DFT results

| compound | space group | case | theory | calculated smallest direct gap [eV] |
|---|---|---|---|---|
| C5H6N2O5 | P-1, #2 | at 4 GPa | HSE06+D3 | 3.647 |